crystal & symmetry & functional & remark & formation energy per atom [eV/atom] \\
\hline
VCo2Pb & Fm-3m & r2SCAN meta-GGA & doubtful: it includes the strain energy of another functional's geometry & 0.26 \\